## monoclinic AgLaMgTe3 (P21/m, No. 11)
r2SCAN+rVV10 results
K/μ: 2.03
longitudinal speed of sound: 3.43 km/s
sound velocity vT (shear mode): 1.87 km/s
mean sound speed: 2.09 km/s
Debye characteristic temperature: 203 K
lower limit of lattice thermal conductivity: 0.43 W m⁻¹ K⁻¹

## orthorhombic Ca5In2Sb6 (Pbam, No. 55)
r2SCAN+rVV10 results
average volume of calcium atoms by Bader partitioning: 15.2 Å3
average volume of indium atoms by Bader partitioning: 25.7 Å3
average volume of antimony atoms by Bader partitioning: 44.2 Å3

## EuVO3Cl (P21/c)
r²SCAN results
atomic volume: 14.9 Å3/atom

## CsVMoO6 (P3)
r²SCAN results
energy separation ΔE to the next valence band: 0.13 eV